First-principles data

Compound, Symmetry, Theory, Formation enthalpy [eV atom⁻¹]
Al₂Zn₂S₅, "P3̄m1, #164", PBE+D3(BJ), -0.90
Gd2AuAl6Si4, R-3m, PBE+U, -0.39